Simulation summary

Crystal	Symmetry	System	Functional	Remark	Result
4H-SiC	-	complex of a chlorine-for-carbon substitution and a titanium-for-silicon substitution, 4H polytype, charge 0, spin 1/2, on the quasi-cubic site of C and the quasi-cubic site of Si, about Cs symmetry, nucleus: Si with 4 C at 1.84 to 1.94 Å, 2.7 Å from the atom with the most spin, mean of 2 alike	PBEsol on HSE06 geometries	the ground state is unsure	net spin on the atom (in its Voronoi cell) 0.025 electrons
ordered Hf0.5Zr0.5O2	Pc	complex of a gallium-for-hafnium substitution and a lanthanum-for-zirconium substitution, polar orthorhombic phase, Hf and Zr in alternate (001) planes, charge -1, spin 1/2, about C1 symmetry, nucleus: Hf with 7 O at 2.02 to 2.31 Å, 2.12 Å from the atom with the most spin	DD-PBE0 on HSE06 geometries	this charge is never the stable one	net spin on the atom (in its Voronoi cell) -0.002 electrons
monoclinic HfO2	P21/c	complex of an indium-for-hafnium substitution and a niobium-for-hafnium substitution, charge -1, spin 1/2, about C1 symmetry, nucleus: Nb with 7 O at 1.94 to 2.27 Å, part of the defect and with the most spin	PBEsol on HSE06 geometries	-	net spin on the atom (in its Voronoi cell) 0.683 electrons
ZnGaInO4	P2/m	complex of a nitrogen-for-oxygen substitution and a tungsten-for-indium substitution, Ga and Zn ordered in rows, charge +1, spin 1/2, on the In site with 6 O at a mean 2.19 Å and the O site with 1 Ga and 3 In at a mean 2.15 Å, about Cs symmetry, nucleus: W with 1 N at 1.80 Å and 5 O at 2.02 to 2.33 Å, part of the defect and with the most spin	HSE06	sensitive to the k-mesh	net spin on the atom (in its Voronoi cell) 0.789 electrons; net s spin on the atom (in its PAW sphere) 0.069 electrons; net p spin on the atom (in its PAW sphere) 0.002 electrons; net d spin on the atom (in its PAW sphere) 0.755 electrons
C	Fd-3m	sulfur-vacancy complex, charge -1, spin 1/2, about D3d symmetry, nucleus: C with 3 C at 1.52 to 1.55 Å and 1 S at 1.97 Å, 1.97 Å from the atom with the most spin, mean of 6 alike	r2SCAN on HSE06 geometries	-	net spin on the atom (in its Voronoi cell) 0.088 electrons
beta-Si3N4	-	palladium-for-silicon substitution, charge -3, spin 1/2, about C1 symmetry, nucleus: Pd with 4 N at 2.01 to 2.26 Å and 1 Si at 2.41 Å, part of the defect and with the most spin	r2SCAN on HSE06 geometries	-	net spin on the atom (in its Voronoi cell) 0.621 electrons
alpha-Al2O3	R-3c	Y on Al's site next to Y on Al's site, charge -1, spin 1/2, about C1 symmetry, nucleus: Y with 7 O at 2.09 to 3.02 Å, part of the defect, 3.25 Å from the atom with the most spin	HSE06	-	net spin on the atom (in its Voronoi cell) 0.257 electrons; net s spin on the atom (in its PAW sphere) 0.010 electrons; net p spin on the atom (in its PAW sphere) 0.026 electrons; net d spin on the atom (in its PAW sphere) 0.259 electrons; net f spin on the atom (in its PAW sphere) 0.010 electrons
tetragonal rutile SnO2	-	mercury-for-tin substitution, charge 0, spin 1, about D2h symmetry, nucleus: Sn with 6 O at 2.04 to 2.07 Å, 3.23 Å from the atom with the most spin, mean of 2 alike	DD-PBE0 on HSE06 geometries	-	net spin on the atom (in its Voronoi cell) -0.003 electrons
HfSiO4	I41/amd	B on Si's site next to B on Si's site, charge -1, spin 1/2, about C1 symmetry, nucleus: Si with 4 O at 1.62 to 1.63 Å, 3.21 Å from the atom with the most spin	PBEsol on HSE06 geometries	this charge is never the stable one	net spin on the atom (in its Voronoi cell) -0.001 electrons
zinc-blende GaAs	F-43m	interstitial Pt, charge +1, spin 1/2, about C1 symmetry, nucleus: Ga with 4 As at 2.44 to 2.46 Å, 2.44 Å from the atom with the most spin	r2SCAN on HSE06 geometries	-	net spin on the atom (in its Voronoi cell) -0.001 electrons
ZrSiO4	I41/amd	F on O's site next to Y on Zr's site, charge +1, spin 1/2, about C1 symmetry, nucleus: Si with 4 O at 1.62 to 1.66 Å, 3.03 Å from the atom with the most spin	DD-PBE0 on HSE06 geometries	-	net spin on the atom (in its Voronoi cell) -0.004 electrons
alpha-quartz SiO2	P3221	complex of a boron-for-silicon substitution and a hafnium-for-silicon substitution, charge 0, spin 1/2, about C1 symmetry, nucleus: Si with 4 O at 1.61 to 1.63 Å, 3.89 Å from the atom with the most spin	PBEsol on HSE06 geometries	-	net spin on the atom (in its Voronoi cell) -0.001 electrons
zinc-blende Si0.5Ge0.5	-	vanadium interstitial, an ordered alloy, charge 0, spin 1/2, about C3v symmetry, nucleus: V with 4 Si at 2.42 to 2.53 Å and 6 Ge at 2.78 to 2.85 Å, part of the defect and with the most spin	r2SCAN on HSE06 geometries	the ground state is unsure	net spin on the atom (in its Voronoi cell) 1.020 electrons
C-type Y2O3	-	complex of a hafnium-for-yttrium substitution and an oxygen self-interstitial, charge 0, spin 1/2, on the Y site with 6 O at a mean 2.28 Å, about C1 symmetry, nucleus: Y with 7 O at 2.23 to 2.52 Å, 2.52 Å from the atom with the most spin	r2SCAN on HSE06 geometries	this charge is never the stable one	net spin on the atom (in its Voronoi cell) 0.005 electrons
hexagonal La2O3	P-3m1	complex of an yttrium-for-lanthanum substitution and a zirconium-for-lanthanum substitution, charge 0, spin 1/2, about Cs symmetry, nucleus: La with 7 O at 2.34 to 2.77 Å, 6.46 Å from the atom with the most spin, mean of 2 alike	PBEsol on HSE06 geometries	this charge is never the stable one	net spin on the atom (in its Voronoi cell) 0.006 electrons
diamond cubic Si	Fd-3m	Pt on Si's site next to S on Si's site, charge 0, spin 1, about C3v symmetry, nucleus: Si with 4 Si at 2.35 to 2.36 Å, 6.05 Å from the atom with the most spin, mean of 3 alike	r2SCAN on HSE06 geometries	the ground state is unsure; sensitive to the k-mesh	net spin on the atom (in its Voronoi cell) 0.014 electrons
sinoite (Si2N2O)	-	chromium-for-silicon substitution, charge +1, spin 1/2, about C1 symmetry, nucleus: Si with 1 O at 1.61 Å and 3 N at 1.71 to 1.76 Å, 2.97 Å from the atom with the most spin	DD-PBE0 on HSE06 geometries	-	net spin on the atom (in its Voronoi cell) 0.004 electrons
rutile GeO2	P42/mnm	iridium-for-germanium substitution, charge 0, spin 1/2, about D2h symmetry, nucleus: Ir with 6 O at 1.94 to 1.97 Å, part of the defect and with the most spin	DD-PBE0 on HSE06 geometries	-	net spin on the atom (in its Voronoi cell) 0.694 electrons
cubic InP	F-43m	complex of a nitrogen-for-phosphorus substitution and an oxygen-for-phosphorus substitution, charge 0, spin 1/2, about Cs symmetry, nucleus: In with 1 N at 2.25 Å and 2 P at 2.63 Å, with the most spin	PBEsol on HSE06 geometries	-	net spin on the atom (in its Voronoi cell) 0.252 electrons
monoclinic ZrO2	P21/c	Nb on Zr's site next to a vacancy of O, charge -2, spin 1/2, on the O site with 4 Zr at a mean 2.21 Å, about C1 symmetry, nucleus: Zr with 7 O at 2.05 to 2.28 Å, 3.47 Å from the atom with the most spin	DD-PBE0 on HSE06 geometries	-	net spin on the atom (in its Voronoi cell) 0.002 electrons
zinc-blende GaP	F-43m	tungsten-for-gallium substitution, charge +1, spin 1, about Td symmetry, nucleus: P with 4 Ga at 2.35 to 2.37 Å, 4.54 Å from the atom with the most spin, mean of 12 alike	PBEsol on HSE06 geometries	-	net spin on the atom (in its Voronoi cell) 0.006 electrons
rutile (TiO2)	-	platinum-for-titanium substitution, charge +2, spin 1, about C1 symmetry, nucleus: Ti with 6 O at 1.81 to 2.14 Å, 2.14 Å from the atom with the most spin, mean of 2 alike	r2SCAN on HSE06 geometries	-	net spin on the atom (in its Voronoi cell) -0.014 electrons
wurtzite AlN	P63mc	complex of a zirconium-for-aluminum substitution and a hydrogen interstitial, charge +1, spin 1/2, about Cs symmetry, nucleus: Zr with 5 N at 2.04 to 2.90 Å and 1 H at 2.09 Å, part of the defect, 2.09 Å from the atom with the most spin	DD-PBE0 on HSE06 geometries	this charge is never the stable one	net spin on the atom (in its Voronoi cell) 0.019 electrons